Computed values

We ran optB86b-vdW on a neutral Hf-site vacancy in trigonal Hf3 S5 Te1 (P31m, no. 157) (54-atom supercell, referenced to the pure elements) (remark: doubtful: it includes the strain energy of another functional's geometry) and found that its formation energy is 6.61 eV.
We ran WC on monoclinic Co1 In1 Ti2 (C2/m, no. 12) (remark: doubtful: it includes the strain energy of another functional's geometry) and found that its formation energy is -0.30 eV per atom.